DFT results

DFT (r2SCAN) run on tetragonal LiCdIn2(101) (P4/mmm, No. 123) finished: work function = 3.98 eV
DFT (r2SCAN) run on orthorhombic SrCaNb2O6 (Pmn21, No. 31) finished: formation energy = -3.06 eV/atom
DFT (PBEsol) run on rhombohedral Sr8LaY7Te4S12 (R3m, No. 160) finished: formation energy = -1.98 eV/atom
hybrid DFT (HSE06) run on orthorhombic ordered Ge0.75Si0.25O2 (Pmmm, No. 47) finished: computed band gap = 4.42 eV
DFT (r2SCAN) run on monoclinic Y3HfInAlSi4 (Pm, No. 6) finished: volume = 20.0 Å³/atom
DFT (r2SCAN) run on hexagonal titanium diboride finished: phonon-limited resistivity at 300 K = 6.7 μΩ cm; vs experiment: resistivity 9 μΩ cm (298 K)
DFT (r2SCAN) run on cubic ordered LiMg0.5Hg0.5 (Fm-3m, No. 225) finished: resistivity at 300 K of a square wire 8 nm wide in r2SCAN = 20.3 μΩ cm, product of density and phonon-limited resistivity at 300 K = 58.8 μΩ cm g/cm³
r2SCAN+rVV10 run on orthorhombic K2(NO3)(N3) (Pca21, No. 29) finished: bulk modulus = 27 GPa